At the r2SCAN+rVV10 level, Mo2C (101) (Pbcn) on top of K2O (110) (Fm-3m) shows a shortest nearest-neighbour distance across the interface of 1.89 Å and an interface dipole (ID) of 3.94 eV.

According to r2SCAN with HSE06 band edges, a film of TiRe on α-Ga2O3 (0001) (remark: this method failed its lab check) has an n-type Schottky barrier height of -0.22 eV and a p-type Schottky barrier height of 4.84 eV.